First-principles data

1. product complex (PC) of the gas-phase ligand-transfer reaction Co(acac)2 + SiCl4 → Co(acac)Cl + SiCl3OC(CH3)(CHC(CH3)(O)), quartet; acac: acetylacetonate: ωB97X-D3(BJ) Co-O distance (bond that the reaction breaks) 2.96 Å, Co-O Mayer bond order (bond that the reaction breaks) 0.00, Si-Cl distance (bond that the reaction breaks) 3.91 Å, Si-Cl Mayer bond order (bond that the reaction breaks) 0.03, Co-Cl distance (bond that the reaction forms) 2.22 Å, Co-Cl Mayer bond order (bond that the reaction forms) 0.77
2. gaseous Co(OAc)3, name: tris(acetato)cobalt: ωB97X-D3(BJ) Co-O distance (center to ligand) 1.917 Å, smallest O-Co-O angle 68 degrees, largest O-Co-O angle 165 degrees